Calculated properties

- CeVF6 [C2/m]: r²SCAN+U net moment 0.38 μB per atom